Computed values

With r²SCAN, we obtain for LaPdSiH (space group P-6m2) a crystallographic density D_x of 6.79 g/cm3, an energy relative to competing phases of 137 meV per atom, a crystal binding energy relative to isolated atoms of 4.50 eV atom⁻¹ and a DOS(E_F) of 0.49 per eV per atom.
Calculations on PmMgIn2 (space group Fm-3m) with r2SCAN+rVV10 yield a crystallographic density D_x of 6.58 g/cm3, an energy relative to competing phases of 142 meV per atom and a DOS(E_F) of 0.45 per eV per atom.
Calculations on NaIn2Ga (space group P4/mmm) with PBEsol yield a crystallographic density D_x of 5.90 g/cm3, an energy relative to competing phases of 74 meV per atom and a DOS(E_F) of 0.46 per eV per atom.
With r²SCAN, we obtain for AgAsO2 (space group C2) a crystallographic density D_x of 5.35 g/cm3, an energy relative to competing phases of 53 meV per atom and a crystal binding energy relative to isolated atoms of 3.74 eV atom⁻¹.
Calculations on GeMoO4 (space group C2/m) with PBEsol yield a crystallographic density D_x of 6.34 g/cm3, an energy relative to competing phases of 30 meV per atom and a DOS(E_F) of 0.19 per eV per atom.
Calculations on CaC2O2N2 (space group Cc) with r2SCAN+rVV10 yield a crystallographic density D_x of 2.73 g/cm3 and a crystal binding energy relative to isolated atoms of 6.10 eV atom⁻¹.
With r²SCAN, we obtain for Ti3TaN2 (space group Cmcm) a crystallographic density D_x of 7.76 g/cm3, an energy relative to competing phases of 64 meV per atom, a crystal binding energy relative to isolated atoms of 6.60 eV atom⁻¹ and a DOS(E_F) of 0.40 per eV per atom.
With r2SCAN+rVV10, we obtain for karrooite (MgTi2O5) (space group Cmcm) a crystallographic density D_x of 3.68 g/cm3, an energy relative to competing phases of 8 meV per atom and a crystal binding energy relative to isolated atoms of 6.55 eV atom⁻¹. Measurements on MgTi2O5 (Cmcm) find a density of 3.58 g/cm³.
Calculations on Ba2YInSe5 (space group Cmc21) with r²SCAN yield a crystallographic density D_x of 5.30 g/cm3, an energy relative to competing phases of -4 meV per atom and a crystal binding energy relative to isolated atoms of 4.51 eV atom⁻¹.
Calculations on HfMoTc (space group Cmcm) with r2SCAN+rVV10 yield a crystallographic density D_x of 12.45 g/cm3, an energy relative to competing phases of 4 meV per atom, a crystal binding energy relative to isolated atoms of 6.81 eV atom⁻¹ and a DOS(E_F) of 0.42 per eV per atom.
With r2SCAN+U+rVV10, we obtain for Y3WO7 (space group Cmcm) a crystallographic density D_x of 6.55 g/cm3 and an energy relative to competing phases of 12 meV per atom.
Calculations on Bi3SbO7 (space group Cmcm) with r²SCAN yield a crystallographic density D_x of 8.86 g/cm3, an energy relative to competing phases of 40 meV per atom and a crystal binding energy relative to isolated atoms of 4.05 eV atom⁻¹.
Calculations on Cs2Mg3Te4 (space group Ibam) with r²SCAN yield a crystallographic density D_x of 4.07 g/cm3, an energy relative to competing phases of -47 meV per atom and a crystal binding energy relative to isolated atoms of 2.97 eV atom⁻¹.
With r²SCAN, we obtain for Li8SrAl4 (space group I4/mmm) a crystallographic density D_x of 1.62 g/cm3, an energy relative to competing phases of 20 meV per atom, a crystal binding energy relative to isolated atoms of 2.35 eV atom⁻¹ and a DOS(E_F) of 0.33 per eV per atom.
Calculations on Ca3TeSe2 (space group Immm) with r2SCAN+rVV10 yield a crystallographic density D_x of 4.03 g/cm3, an energy relative to competing phases of 25 meV per atom and a crystal binding energy relative to isolated atoms of 4.60 eV atom⁻¹.
With PBEsol, we obtain for Pt3Cu3Al2 (space group Pmmm) a crystallographic density D_x of 12.97 g/cm3, an energy relative to competing phases of 26 meV per atom and a DOS(E_F) of 0.23 per eV per atom.
Calculations on KCuHfS3 (space group Cmcm) with r2SCAN+rVV10 yield a crystallographic density D_x of 5.01 g/cm3, an energy relative to competing phases of -91 meV per atom and a crystal binding energy relative to isolated atoms of 4.98 eV atom⁻¹.
Calculations on ZrSn2O6 (space group P-31m) with r²SCAN yield a crystallographic density D_x of 6.41 g/cm3, an energy relative to competing phases of 99 meV per atom and a crystal binding energy relative to isolated atoms of 5.61 eV atom⁻¹.
Calculations on orthorhombic SrCuO2 with r2SCAN+U yield a crystallographic density D_x of 5.33 g/cm3 and an energy relative to competing phases of -8 meV per atom. Measurements on it find a density of 5.32 g/cm³ (single crystal, X-ray density).
With r²SCAN, we obtain for Tc4Al3 (space group I4/mmm) a crystallographic density D_x of 8.05 g/cm3, an energy relative to competing phases of 30 meV per atom, a crystal binding energy relative to isolated atoms of 5.57 eV atom⁻¹ and a DOS(E_F) of 0.37 per eV per atom.
Calculations on YScV2O8 (space group I-4m2) with r²SCAN yield a crystallographic density D_x of 4.02 g/cm3, an energy relative to competing phases of 17 meV per atom and a crystal binding energy relative to isolated atoms of 6.55 eV atom⁻¹.
With r²SCAN, we obtain for PaSc3Os4 (space group P4/mmm) a crystallographic density D_x of 13.38 g/cm3, an energy relative to competing phases of -2 meV per atom, a crystal binding energy relative to isolated atoms of 6.86 eV atom⁻¹ and a DOS(E_F) of 0.32 per eV per atom.
Calculations on GeSb3Se6 (space group R3) with rev-vdW-DF2 yield a crystallographic density D_x of 5.18 g/cm3, an energy relative to competing phases of 115 meV per atom and a DOS(E_F) of 0.35 per eV per atom.
Calculations on SrPbO2 (space group C2/c) with r²SCAN yield a crystallographic density D_x of 7.62 g/cm3, an energy relative to competing phases of 26 meV per atom and a crystal binding energy relative to isolated atoms of 4.66 eV atom⁻¹.
Calculations on KSn4S8 (space group C2/m) with r2SCAN+rVV10 yield a crystallographic density D_x of 3.48 g/cm3, an energy relative to competing phases of 27 meV per atom, a crystal binding energy relative to isolated atoms of 3.67 eV atom⁻¹ and a DOS(E_F) of 0.23 per eV per atom.
With r²SCAN, we obtain for Fe13Pt3 (space group Amm2) a crystallographic density D_x of 10.76 g/cm3, an energy relative to competing phases of 33 meV per atom, a crystal binding energy relative to isolated atoms of 4.99 eV atom⁻¹ and a DOS(E_F) of 0.53 per eV per atom.
With r²SCAN, we obtain for DyCuGe (space group P63mc) a crystallographic density D_x of 8.84 g/cm3, an energy relative to competing phases of -59 meV per atom and a DOS(E_F) of 0.15 per eV per atom.
With r²SCAN, we obtain for CuCo4InSe8 (space group F-43m) a crystallographic density D_x of 6.52 g/cm3, an energy relative to competing phases of 29 meV per atom and a crystal binding energy relative to isolated atoms of 3.63 eV atom⁻¹.
Calculations on ScHfSi2 (space group Amm2) with r²SCAN yield a crystallographic density D_x of 6.67 g/cm3, an energy relative to competing phases of 17 meV per atom and a DOS(E_F) of 0.37 per eV per atom.
Calculations on Nd2Rh3Al9 (space group Cmcm) with PBEsol yield a crystallographic density D_x of 5.91 g/cm3, an energy relative to competing phases of -82 meV per atom and a DOS(E_F) of 0.39 per eV per atom.
With r²SCAN, we obtain for FeNb3S6 (space group P6322) a crystallographic density D_x of 4.90 g/cm3, an energy relative to competing phases of -21 meV per atom, a crystal binding energy relative to isolated atoms of 5.37 eV atom⁻¹ and a DOS(E_F) of 0.48 per eV per atom. When FeNb3S6 (P6322) is measured, the density is 4.98 g/cm³ (edgarite).
With r²SCAN, we obtain for Sr5Si2N6 (space group C2/c) a crystallographic density D_x of 4.45 g/cm3, an energy relative to competing phases of -57 meV per atom and a crystal binding energy relative to isolated atoms of 4.82 eV atom⁻¹.